formula; symmetry; system; method; remark; result
Cu6InSn(11-20) surface; P-6m2; 8.1 Å slab; HISS; -; calculated energy gap 0.00 eV
NiZnAl4(110) surface; I41/amd; 4.1 Å slab; DFT-HSE06; doubtful: it includes the strain energy of another functional's geometry; surface energy 1.29 J m⁻²
Ba2Cd(110) surface; I4/mmm; 11.9 Å slab; DFT-PBEsol; -; WF 2.53 eV
TiNi2ZnAl4; I4/mmm; substitutional Zr on the Ti site (Zr(Ti)), sublattice concentration 1/4; r2SCAN+SOC; doubtful: it includes the strain energy of another functional's geometry; substitution energy -0.21 eV